Calculations on LaAg2 [Imma] with r2SCAN yield a superconducting transition temperature for μ* = 0.10 of 1.5 K and a superconducting transition temperature for μ* = 0.16 of 0.57 K.
Calculations on Sc2AsTe [P6_3/mmc] with r2SCAN yield a superconducting transition temperature for μ* = 0.10 of 0.00 K and a superconducting transition temperature for μ* = 0.16 of 0.00 K.
With r2SCAN, we obtain for Chevrel-phase Mo3S4 a superconducting transition temperature for μ* = 0.10 of 19 K and a superconducting transition temperature for μ* = 0.16 of 14 K.
Calculations on Ir2NbAl [P4/mmm] with PBEsol+SOC yield a superconducting transition temperature for μ* = 0.10 of 1.5 K and a superconducting transition temperature for μ* = 0.16 of 0.36 K.
Calculations on L12 ScPt3 [Pm-3m] with r2SCAN yield a superconducting transition temperature for μ* = 0.10 of 0.16 K and a superconducting transition temperature for μ* = 0.16 of 0.00 K.
With r2SCAN, we obtain for SrPdZn [Pnma] a superconducting transition temperature for μ* = 0.10 of 0.00 K and a superconducting transition temperature for μ* = 0.16 of 0.00 K.
Calculations on CuS2 [Pnnm] with r2SCAN yield a superconducting transition temperature for μ* = 0.10 of 1.0 K and a superconducting transition temperature for μ* = 0.16 of 0.17 K.
With r2SCAN, we obtain for NbPd4 [I4/m] a superconducting transition temperature for μ* = 0.10 of 0.00 K and a superconducting transition temperature for μ* = 0.16 of 0.00 K.
With r2SCAN, we obtain for LaRh6Ge4 [P-6m2] a superconducting transition temperature for μ* = 0.10 of 0.00 K and a superconducting transition temperature for μ* = 0.16 of 0.00 K.
Calculations on half-Heusler NiZnSb with PBEsol+SOC yield a superconducting transition temperature for μ* = 0.10 of 0.00 K and a superconducting transition temperature for μ* = 0.16 of 0.00 K.
With PBEsol+SOC, we obtain for V6SnSb [Pm-3] a superconducting transition temperature for μ* = 0.10 of 4.7 K and a superconducting transition temperature for μ* = 0.16 of 2.0 K.
With PBEsol+SOC, we obtain for Sc2Ni2Sn [P4/mbm] a superconducting transition temperature for μ* = 0.10 of 0.70 K and a superconducting transition temperature for μ* = 0.16 of 0.00 K.
With PBEsol+SOC, we obtain for TaNbMn2 [P4/mmm] a superconducting transition temperature for μ* = 0.10 of 0.00 K and a superconducting transition temperature for μ* = 0.16 of 0.00 K.
Calculations on Heusler MgNi2Sb with r2SCAN yield a superconducting transition temperature for μ* = 0.10 of 2.0 K and a superconducting transition temperature for μ* = 0.16 of 0.80 K.
Calculations on BaCuAl6 [P4/mmm] with r2SCAN yield a superconducting transition temperature for μ* = 0.10 of 0.31 K and a superconducting transition temperature for μ* = 0.16 of 0.00 K.
Calculations on Ni2CuAl [P4/mmm] with r2SCAN yield a superconducting transition temperature for μ* = 0.10 of 0.00 K and a superconducting transition temperature for μ* = 0.16 of 0.00 K.
With r2SCAN, we obtain for Ti2Ta2In [I4/mmm] a superconducting transition temperature for μ* = 0.10 of 2.4 K and a superconducting transition temperature for μ* = 0.16 of 0.80 K.
With r2SCAN, we obtain for half-Heusler MgCuSb a superconducting transition temperature for μ* = 0.10 of 0.00 K and a superconducting transition temperature for μ* = 0.16 of 0.00 K.
With r2SCAN, we obtain for hexagonal close-packed Os a superconducting transition temperature for μ* = 0.10 of 1.4 K and a superconducting transition temperature for μ* = 0.16 of 0.27 K.
With r2SCAN, we obtain for Ba2Bi [I4/mmm] a superconducting transition temperature for μ* = 0.10 of 0.12 K and a superconducting transition temperature for μ* = 0.16 of 0.00 K.
With r2SCAN, we obtain for Ti4Ru5Zn [P4/mmm] a superconducting transition temperature for μ* = 0.10 of 0.00 K and a superconducting transition temperature for μ* = 0.16 of 0.00 K.
With r2SCAN, we obtain for A7 P a superconducting transition temperature for μ* = 0.10 of 1.8 K and a superconducting transition temperature for μ* = 0.16 of 0.39 K.
Calculations on Y2AgAu3Al4 [P-4m2] with r2SCAN yield a superconducting transition temperature for μ* = 0.10 of 0.54 K and a superconducting transition temperature for μ* = 0.16 of 0.00 K.
With r2SCAN, we obtain for Hf5Ge3 [P6_3/mcm] a superconducting transition temperature for μ* = 0.10 of 0.00 K and a superconducting transition temperature for μ* = 0.16 of 0.00 K.
Calculations on SrIrGa6 [P4/mmm] with r2SCAN yield a superconducting transition temperature for μ* = 0.10 of 1.8 K and a superconducting transition temperature for μ* = 0.16 of 0.61 K.
Calculations on Ba4PtGa3 [Pmm2] with r2SCAN yield a superconducting transition temperature for μ* = 0.10 of 6.0 K and a superconducting transition temperature for μ* = 0.16 of 4.2 K.
Calculations on Ba2ZnGa4Al3 [P-4m2] with r2SCAN yield a superconducting transition temperature for μ* = 0.10 of 0.40 K and a superconducting transition temperature for μ* = 0.16 of 0.00 K.
With r2SCAN, we obtain for LaCuSb2 [P4/nmm] a superconducting transition temperature for μ* = 0.10 of 1.2 K and a superconducting transition temperature for μ* = 0.16 of 0.38 K.
With PBEsol+SOC, we obtain for BaAuGe3 [I4mm] a superconducting transition temperature for μ* = 0.10 of 0.28 K and a superconducting transition temperature for μ* = 0.16 of 0.00 K.
With r2SCAN, we obtain for Mo3B [Cmcm] a superconducting transition temperature for μ* = 0.10 of 12 K and a superconducting transition temperature for μ* = 0.16 of 7.4 K.
Calculations on La5BiTe4 [I4/mmm] with PBEsol+SOC yield a superconducting transition temperature for μ* = 0.10 of 0.00 K and a superconducting transition temperature for μ* = 0.16 of 0.00 K.
With PBEsol+SOC, we obtain for Ca2ZrIr3 [P6_3/mmc] a superconducting transition temperature for μ* = 0.10 of 11 K and a superconducting transition temperature for μ* = 0.16 of 8.6 K.